gaseous tris(tert-butyl)aluminium (Al(tBu)3), C atom (bonded to 3 C and Al; one of 3 alike), isolated molecule; r2SCAN ΔSCF on r2SCAN+rVV10 geometries (remark: its lab check passed, but lacked some of these elements); core-level C 1s binding energy (from the vacuum level, calibrated to one measured line): 289.39 eV; core-level C 1s binding-energy shift (relative to C bonded to 4 H in gaseous CH4): -1.45 eV; initial-state part of the C 1s shift (relative to C bonded to 4 H in gaseous CH4): 0.26 eV; final-state (screening) part of the C 1s shift (relative to C bonded to 4 H in gaseous CH4): -1.71 eV
MeSO3H adsorbed on bare Co(0001), coverage 1.19 per nm², intact; rev-vdW-DF2 (remark: at best metastable, as a reacted form is lower in r2SCAN+rVV10); shortest bond from adsorbate O to surface Co: 2.11 Å
Br in place of one Si atom 2.5 Å below the Si-terminated tetragonal WSi2(112) surface; rev-vdW-DF2 (remark: this method missed its lab check on pure metals; metastable, as a structure with a displaced host atom lies lower); substitution energy (Br taken from gaseous HBr minus ½ H2, Si returned to solid Si): 3.69 eV; segregation energy (from the like site 4.4 Å deep, negative if this site is favored): -0.17 eV
CH$_3$CH$_2$CH$_2$_ads on ruthenium (0001); rev-vdW-DF2; net Bader charge on the adsorbate: -0.23 e; work function change on adsorption (one adsorbate per 1.02 nm²): -0.81 eV; highest harmonic wavenumber of the adsorbate: 3018 cm-1
adsorbed NH$_3$ on Ir(111) with preadsorbed F at 13.6 atoms/nm², A = 1.03 nm²; rev-vdW-DF2; shortest bond from adsorbate N to surface Ir: 2.09 Å; N-H bond length within the adsorbate: 1.03 Å
alpha-cristobalite SiO$_2$ (101) surface carrying 4.9 × 10¹⁴ single silanols/cm², band of the bend of OH bonded to Si (mixed with the Si-O stretch of OH bonded to Si; 3 modes per cell) at the reacting site after the step O-H* + HfCl4 → O-HfCl3* + HCl, simulation cell of 1.6 nm²; r2SCAN+rVV10 (remark: the product may have lower forms; less sure, as it couples to atoms that were held); share of the named motion in the band: 69 %
amorphous Si$_3$N$_4$ with 4.3×10¹⁴ cm⁻² NH$_2$ and 4.3×10¹⁴ cm⁻² NH, reaction Ru(tmm)(CO)3 → RuC7H6O3(NH2)* (in which the surface's Si-N bond parts, with what it took from the surface in brackets; Ru(tmm)(CO)3 = tricarbonyl(trimethylenemethane)ruthenium), A = 1.16 nm², P = 10 Pa; transition-state theory on ωB97M-V//r2SCAN+rVV10 (remark: r2SCAN+rVV10 missed its lab check on sticking probabilities; its edge-sharing tetrahedra may be unusually reactive; one patch of a glass that a learned potential made; the product can fall back, so it assumes a further step that takes 1 s; the slab has a lower form; with estimated vibrations); log10 of the net rate per site in s⁻¹, ignoring competing reactions (150 °C): -15.2; log10 of the net rate per site in s⁻¹, ignoring competing reactions (250 °C): -12.7; log10 of the net rate per site in s⁻¹, ignoring competing reactions (350 °C): -11.3; log10 of the net rate per site in s⁻¹, ignoring competing reactions (450 °C): -11.6
F$_2$ adsorbate on Si(110) with a complete Si–H termination layer, coverage 0.80 per nm², reacted: split into 2 × F (on Si), 1 F-F bond opened; HSE06-D3//r2SCAN+rVV10 (remark: not checked against measurements); reactive adsorption energy from the gas (negative if exothermic): -7.44 eV
gas-phase reaction W(vinyl)F5 → WF5 + vinyl; PBE0-D3(BJ); W-C distance to the leaving ligand in the reactant: 2.091 Å; total Wiberg-Mayer bond order to the leaving ligand: 0.89; relaxed force constant of the bond that breaks: 253 N/m; Bader charge on the leaving ligand in the reactant: -0.24 e; electronic dissociation energy to unrelaxed fragments: 333 kJ/mol
the aqueous equilibrium [AuCl2]⁻ + Cl⁻ ⇌ [AuCl3]²⁻; PBE0-D3(BJ)/SMD//B3LYP-D4 with no outer waters (remark: the same calculation in ωB97M-V/SMD missed its lab check; the method's mean absolute error on like measurements is 8.8 log units); log10 of the binding constant at 25 °C: -10.8
hafnium nitride HfN in Fm$\bar{3}$m, Ru diffusing by the vacancy mechanism, on the Hf sublattice, in a pair with one Hf vacancy; RPBE on r2SCAN geometries (remark: not checked against measurements; a lower path may be missing; activation energies built on it missed their lab check); migration barrier (in all three dimensions): 2.48 eV; top of the highest hop in which the guest moves (above the lowest guest-vacancy pair): 2.48 eV
reaction cyclo[CH(SiCl2)CHCHCHCH]* → (Cp)* + SiCl2* on Sc/Si-terminated ScSi(010) (axes c < a < b); RPBE//rev-vdW-DF2 (remark: not checked against measurements; the program warned about an electronic state); reaction energy (each species adsorbed separately): -1.17 eV
amorphous ZrO2 on amorphous SiO2, Si atom (bonded to 4 O at 1.57 to 1.62 Å; 5.8 Å into the amorphous SiO2 from the interface) in a stack; r2SCAN ΔSCF on HSE06 geometries (remark: atoms' shifts narrowly missed their lab check; one small model of the interface; the frozen core made Si's shifts 12% too large in test molecules); core-level Si 2p binding-energy shift (relative to the mean line inside the amorphous SiO2): -0.17 eV
bare W(110) slab, reaction Mo(NtBu)2(NMe2)2 → Mo(NtBu)2(NMe2)* + NMe2* (Mo(NtBu)2(NMe2)2 = bis(tert-butylimido)bis(dimethylamido)molybdenum) at a full inhibitor layer of butanethiol (bound by BuSH → C4H9* + S* + ½ H2; 2.7 per nm²), less one molecule per cell,, A = 1.48 nm², P = 10 Pa; transition-state theory on optB88-vdW//r2SCAN+rVV10 (remark: not checked against measurements; the product can fall back, so it assumes a further step that takes 1 s; with estimated vibrations); log10 of the net rate per site in s⁻¹, ignoring competing reactions (150 °C): -9.5; log10 of the net rate per site in s⁻¹, ignoring competing reactions (250 °C): -11.4; log10 of the net rate per site in s⁻¹, ignoring competing reactions (350 °C): -12.7
the gas-phase dissociative ionization e⁻ + CF2I2 → CF2I⁺ + I + 2 e⁻; B2GP-PLYP-D3(BJ)//ωB97X-D3(BJ) (remark: this method's mean absolute error is over its lab check's limit); thermochemical threshold energy at 0 K: 10.04 eV
free-standing 2H-WS$_2$ monolayer with C at the S site; r2SCAN+rVV10 (remark: not checked against measurements); formation energy when neutral (from graphite and α-S): 3.81 eV
molybdenum carbide MoC in P$\bar{6}$m2, neutral vacancy on the C sublattice, with pure carbon as the reservoir for the removed atom; r²SCAN (remark: not checked against measurements); defect formation energy: 2.05 eV
wurtzite GaN in P63mc, interstitial Pt, net spin 1 μB at charge +1 and 0 μB at charge 0; r2SCAN + one-dimensional multiphonon theory with HSE06 coupling (remark: from an extrapolated curve; such values missed their lab check badly, and real capture can be far faster); direct multiphonon capture cross-section at 300 K (hole capture at charge 0): 1.4e-16 cm²
the aqueous oxidation of the Si-Si bond of SiH2(OH)-SiH(SiH3)2 (a cluster model of silicon) by HO2⁻, 3 further explicit waters, etchant at 1 mol/L, multistep oxidation; r2SCAN-D4/SMD//B3LYP-D4 (remark: this method missed its lab check); Gibbs energy of the reactant complex relative to the separated reactants (25 °C): -16.4 kJ/mol; Gibbs energy of the first transition state relative to the separated reactants (Si-O forms, 25 °C): 15.9 kJ/mol; Gibbs energy of the intermediate relative to the separated reactants (adduct, 25 °C): -7.2 kJ/mol; Gibbs energy of the second transition state relative to the separated reactants (Si-O forms, Si-Si breaks, O-O breaks and H transfer, 25 °C): -19.1 kJ/mol; Gibbs energy of the product complex relative to the separated reactants (25 °C): -514.7 kJ/mol
amorphous 1:2:1 indium-gallium-zinc oxide, O atom (neighbours Ga at 1.84 Å (which has 4 O), Ga at 1.89 Å (4 O), In at 2.17 Å (5 O); 2.66 Å from the defect) at an O vacancy (charge 0; the missing O was bonded to 3 Ga; nearest metals Ga at 1.6 Å, Ga at 1.6 Å, Ga at 2.4 Å, Ga at 3.2 Å and Zn at 3.4 Å), convolved with a 1 eV broadening function, energies calibrated on the observed peak of ZnO; r2SCAN with half a core hole (remark: such values missed their lab check; a learned potential made the glass); onset of the O K-edge absorption (where the cross-section reaches 0.25 Mb): 532.21 eV; centroid of the O K-edge absorption (over 528 to 548 eV): 538.93 eV; peak energy of the O K-edge absorption (1st of 5 peaks): 533.5 eV; peak energy of the O K-edge absorption (2nd of 5 peaks): 535.5 eV; peak energy of the O K-edge absorption (3rd of 5 peaks): 537.4 eV; peak energy of the O K-edge absorption (4th of 5 peaks): 540.5 eV
Ti impurity replacing Hf at the 180° DW on (010) in the polar o-phase (Pca2_1) of Hf$_{0.5}$Zr$_{0.5}$O$_2$, Pbca-type DW (tetragonal-mode reversal, no polar-layer shift), alternating (001) cation planes, charge state 0, defect site (0, 0, 0) of the nonpolar parent, 53 Å² of DW per defect, DW migration with O crossing the cation plane; LDA on r2SCAN+rVV10 geometries (remark: not checked against measurements); barrier for the wall to step through the defect (easier direction): 0.654 eV; barrier for the wall to step through the defect (harder direction): 0.683 eV; highest overall climb for the wall to pass the defect (easier direction): 0.806 eV; highest overall climb for the wall to pass the defect (harder direction): 0.810 eV; barrier for the same area of wall without the defect: 0.766 eV
an intermediate of the gas-phase ligand exchange RhCp(CO)2 + AlCl3 → RhCl(CO)2 + AlCpCl2, singlet, with both the old and the new bonds; ωB97X-D3(BJ); Al-C distance (bond that the reaction forms): 2.03 Å; Al-C Mayer bond order (bond that the reaction forms): 0.95
HfSiO$_4$ in I4$_1$/amd, vacancy-H pair (V$_{\mathrm{Hf}}$–H$_{\mathrm{i}}$), charge -1, C1 symmetry, local vibrational mode: the highest of 3 found about its light atoms, mainly a stretch of O-H; r²SCAN (remark: further local modes may be missing; the neighbours' giving way would lower it by roughly 1%); anharmonic fundamental wavenumber (along this mode alone): 3318 cm-1; anharmonic first-overtone wavenumber: 6418 cm-1; anharmonic fundamental wavenumber (with D in place of H): 2460 cm-1; anharmonic H/D wavenumber ratio: 1.348; anharmonic change of the wavenumber (from the harmonic one): -5.8 %
InGaZnO$_4$ quenched into the amorphous state at 270 K ps⁻¹, O atom (bonded to 1 In, 1 Ga and 1 Zn; 3.59 Å from the defect) at interstitial H (charge +1; as a hydroxyl; nearest metals Ga at 2.3 Å, Zn at 2.5 Å, Zn at 2.7 Å, In at 2.8 Å and In at 3.5 Å); LAK on r2SCAN geometries (remark: such values missed their lab check; a learned potential made the glass; includes a lasting rearrangement of the glass); quadrupole coupling C_Q of ¹⁷O: 3.80 MHz